compound; space group; case; method; remark; result
LiBiCl4; C2/m; -; PBE+D3(BJ); -; lowest zone-centre optic mode frequency (negative when imaginary) 65.32 1/cm
NiCo2Fe3; Cmmm, No. 65; +1% (001) biaxial strain; PBE; -; "cell length a 3.939 angstrom; length of lattice vector b 11.83 angstrom; lattice parameter c 2.964 angstrom; theoretical density 8.275 g/cm³; average distance from each atom to its closest neighbor 2.456 angstrom; shortest Fe nearest-neighbour distance 2.447 angstrom"
Hf3Si3N8; C2, No. 5; -; SevenNet-0 (machine-learned potential); -; "Hill shear modulus 69.74 GPa; Hill Young's modulus E_H 184.5 GPa; VRH Poisson's ratio 0.323; polycrystalline longitudinal elastic wave velocity v_l 6.016 km/s; polycrystalline transverse sound velocity 3.079 km/s; elastic-constant Debye temperature T_D 451.1 K"
SnIn2Au3; C2/m, No. 12; -; PET-OMAD-S (machine-learned potential); -; K_0 81 GPa
Al3AsS3; R3m, No. 160; -; MACE-MPA-0 (machine-learned potential); -; heat of formation -0.23 eV atom⁻¹
ZnB2CSi; Pmn21; +2.4% uniaxial strain along [100]; CHGNet 0.3.0 (machine-learned potential); doubtful: it relaxed to a cell whose proportions differ from the given one's by over 8%; "elastic strain energy 3.864 meV/atom; uniaxial tensile stress (negative in compression) 4.314 GPa"
Al4SbAs3; P-43m; +1.5% biaxial strain in the (001) plane; PBE; -; "elastic strain energy 3.302 meV/atom; average of the two in-plane principal stresses (tension taken as positive) 1.401 GPa"
AgSrSBr; P4/nmm, No. 129; -; HSE06@PBE; -; theoretical bandgap 1.90 eV
Al2AgCo2; R-3m, No. 166; -; LDA; -; theoretical bandgap 0.00 eV
LiAg5Sn2; Pm; -; PET-MAD-S 1.6 (machine-learned potential); -; K_0 68 GPa
Sn3C2; Imm2; -; rev-vdW-DF2; -; atomic volume 19.0 Å³/atom
Cd4KP3; R-3m, No. 166; +1.5% (0001) biaxial strain; HSEsol; -; theoretical minimum direct band gap 0.346 eV